First-principles data

According to r2SCAN, Mo<sub>2</sub>O in I4<sub>1</sub>/amd has a spin polarization of the current (negative for minority spin) of 0.00 %, a lowest Drude plasma frequency in any crystal direction of 3.87 eV, a ħω_p (largest principal component) of 5.24 eV, an electron mean free path–resistivity product λρ_0 of 9.8 10⁻¹⁶ Ω m², a ρ<sub>0λ</sub> along the optimal transport axis of 8.6 10⁻¹⁶ Ω m² and a ρλ figure of merit along the least favorable axis of 13.7 10⁻¹⁶ Ω m².
According to r²SCAN+rVV10, Li<sub>3</sub>O<sub>12</sub>SrTa<sub>4</sub> in Im-3 has a spin polarization of the current (negative for minority spin) of 0.00 %, a square root of the Fermi-surface average of v_F² of 4.66 10⁵ m/s, a lowest Drude plasma frequency in any crystal direction of 2.74 eV, an electron mean free path–resistivity product λρ_0 of 31.1 10⁻¹⁶ Ω m², a ρ<sub>0λ</sub> along the optimal transport axis of 31.1 10⁻¹⁶ Ω m² and a ρλ figure of merit along the least favorable axis of 31.1 10⁻¹⁶ Ω m².
At the r²SCAN+rVV10 level, BaKO<sub>12</sub>Sc<sub>2</sub>Sr<sub>2</sub>W<sub>2</sub> in P-4m2 shows a spin polarization of the current (negative for minority spin) of 0.00 %, a square root of the Fermi-surface average of v_F² of 3.70 10⁵ m/s, a lowest Drude plasma frequency in any crystal direction of 2.43 eV, an electron mean free path–resistivity product λρ_0 of 30.6 10⁻¹⁶ Ω m², a ρ<sub>0λ</sub> along the optimal transport axis of 30.2 10⁻¹⁶ Ω m² and a ρλ figure of merit along the least favorable axis of 30.7 10⁻¹⁶ Ω m².
At the r2SCAN level, Ag<sub>2</sub>Au<sub>3</sub>Ga in C2/c shows a spin polarization of the current (negative for minority spin) of 0.00 %, a lowest Drude plasma frequency in any crystal direction of 6.53 eV, a ħω_p (largest principal component) of 6.92 eV, an electron mean free path–resistivity product λρ_0 of 12.2 10⁻¹⁶ Ω m², a ρ<sub>0λ</sub> along the optimal transport axis of 11.6 10⁻¹⁶ Ω m² and a ρλ figure of merit along the least favorable axis of 12.7 10⁻¹⁶ Ω m².